Computed values

Crystal  Symmetry  Functional  Result  experimental value
AcRhC2  P41  DFT-r2SCAN  volumetric mass density 9.09 g/cm³; energy above the lowest-energy combination of other phases -18 meV per atom; cohesion energy 6.44 eV per atom  -
AgSbSe  #62  r²SCAN+rVV10  volumetric mass density 5.92 g/cm³; energy above the lowest-energy combination of other phases 70 meV per atom; cohesion energy 2.98 eV per atom  -
OsSi₂  #64  DFT-r2SCAN  volumetric mass density 9.66 g/cm³; energy above the lowest-energy combination of other phases -105 meV per atom; cohesion energy 6.30 eV per atom  density = 9.66 g/cm³ (orthorhombic, X-ray density, X-ray diffraction)
trigonal W₂ZrO₈  -  DFT-r2SCAN  volumetric mass density 5.53 g/cm³; energy above the lowest-energy combination of other phases 49 meV per atom; cohesion energy 6.69 eV per atom  W2ZrO8 (cubic, P213): density = 5210 kg/m³
PdNiCs₄SbP₃  #44  DFT-r2SCAN  volumetric mass density 4.50 g/cm³; energy above the lowest-energy combination of other phases 31 meV per atom; cohesion energy 3.02 eV per atom  -
Be₄GeTe₅  #186  r²SCAN+rVV10  volumetric mass density 5.27 g/cm³; cohesion energy 3.55 eV per atom  -
Ta₅Bi₃K₈O₂₄  #221  DFT-HSE06  volumetric mass density 7.02 g/cm³; energy above the lowest-energy combination of other phases 35 meV per atom  -
ZnSi2CN2  I-4m2  DFT-r2SCAN  volumetric mass density 4.36 g/cm³; energy above the lowest-energy combination of other phases 138 meV per atom; cohesion energy 5.33 eV per atom  -
In₃Zr₅B  #193  DFT-PBEsol  volumetric mass density 7.49 g/cm³; energy above the lowest-energy combination of other phases 3 meV per atom; Fermi-level density of states 0.65 per eV per atom  -
BaCr2VO6  C2/m  r²SCAN+U  volumetric mass density 4.64 g/cm³; energy above the lowest-energy combination of other phases 62 meV per atom  -
Zn2Re2O9  C2/m  DFT-r2SCAN  volumetric mass density 5.27 g/cm³; energy above the lowest-energy combination of other phases 79 meV per atom; cohesion energy 5.00 eV per atom  -
Sn₁₈Zn₄Ba₄Ge  #217  DFT-r2SCAN  volumetric mass density 6.09 g/cm³; energy above the lowest-energy combination of other phases 1 meV per atom; cohesion energy 3.13 eV per atom  -